Task: estimate the optB88-vdW//r2SCAN+rVV10 result for aniline adsorbed on chlorinated (-111) surface of monoclinic HfO2 with terminal and bridging Cl coverages of 2.3 and 6.9 nm⁻², respectively (in-plane cell area 1.31 nm²) (remark: not checked against measurements; includes the strain of a crowded layer).
Answer: non-dissociative adsorption energy (negative if bound) -0.76 eV

Q: What does ωB97M-V//r2SCAN+rVV10 give for H2 adsorbed on a full inhibitor layer of butyltrihydroxysilane (bound by Si(nBu)(OH)3 + H* → SiC4H11O2* + H2O; 2.8 per nm²) on amorphous SiO2 surface with an OH density of 4.1 nm⁻² (in-plane cell area 1.45 nm²) (remark: r2SCAN+rVV10 missed its lab check on layers' densities and losses; one patch of a glass that a learned potential made; the slab has a lower form)?
A: The non-dissociative adsorption energy (negative if bound) is -0.09 eV.

Q: What does RPBE//r2SCAN+rVV10 give for H2 adsorbed on a full inhibitor layer of methanesulfonic acid (bound by MeSO3H → CH3SO3* + ½ H2; 5.6 per nm²) on clean TiN(100) surface (in-plane cell area 1.78 nm²) (remark: r2SCAN+rVV10 missed its lab check on layers' densities and losses)?
A: The non-dissociative adsorption energy (negative if bound) is 0.01 eV.

Q: What does r2SCAN+rVV10 give for bis(ethylcyclopentadienyl)ruthenium adsorbed on a full inhibitor layer of butanethiol (bound by BuSH → C4H9S* + ½ H2; 5.3 per nm²) on W(110), with half a layer of O in threefold hollows (2×1) (1.70 nm² cell) (remark: not checked against measurements)?
A: The non-dissociative adsorption energy (negative if bound) is -0.66 eV.

Task: estimate the optB88-vdW//r2SCAN+rVV10 result for bis(ethylcyclopentadienyl)ruthenium adsorbed on a full inhibitor layer of butyl(dimethylamino)dimethylsilane (bound by SiMe2(nBu)(NMe2) → SiC8H20N* + ½ H2; 1.9 per nm²) on bare Ru(0001) (1.57 nm² cell) (remark: not checked against measurements).
Answer: non-dissociative adsorption energy (negative if bound) -1.11 eV